First-principles data

Formula & Symmetry & System & measured & Functional & Remark & Calculated largest gap near E$_{F}$ [eV] & Calculated gap between the highest occupied and lowest unoccupied levels [eV] \\
\hline
GeAs$_{2}$Te$_{4}$ & #166 & Fe dopant on a Ge site (Fe$_{Ge}$), 1 out of 4 & - & r²SCAN & - & 0.294 & 0.294 \\
SnGe3O8 & P2/m & - & - & PBEsol & - & 1.192 & 1.192 \\
HfFeZn$_{4}$ & #216 & Ti dopant on a Hf site (Ti$_{Hf}$), 1 out of 4 & - & HSE06 & doubtful: a missing or small moment may come from starting with too little spin, or none & 0.373 & 0.373 \\
ZnAl2O4 spinel & Fd-3m & - & - & M08-HX & - & 9.501 & 9.501 \\
Bi3SbSeTe5 & Cm & - & - & LDA & - & 0.325 & 0.325 \\
SrLa2S2F4 & I4/mmm & - & - & PBEsol+D3(BJ) & - & 1.682 & 1.682 \\
InHBr & #12 & - & - & AM05 & - & 2.162 & 2.162 \\
CdS (cadmium sulphide) & #160 & - & CdS (wurtzite, zincblende): band gap 2.42 eV (300 K, direct) & DD-r2SCANH & - & 2.705 & 2.705 \\